Simulation summary

- CsRb(BF4)2 (R-3m): DFT-HSE06 theoretical band-gap energy 10.10 eV
- MgFeRhO4 (P4122): DFT-HSE06 theoretical band-gap energy 2.61 eV
- FrNa2Cu3P2 (R-3m): r2SCAN + spin-orbit coupling SOC-induced valence-band spin splitting 0.00 meV, valence-band spin-splitting strength α_v 0.00 eV Å, spin splitting of the conduction band 0.00 meV, SOC-induced spin-splitting parameter α (conduction band) 0.00 eV Å
- trigonal GaSiAsS (P3m1): r2SCAN+rVV10 bulk modulus K 35 GPa